DFT results

Q: What does rVV10 give for La3Si2 (lanthanum silicide) (P4/mbm)?
A: The lattice constant a is 7.977 Å and the lattice constant c is 4.474 Å.
In the lab, it shows a = 7.87, c = 4.5 Å.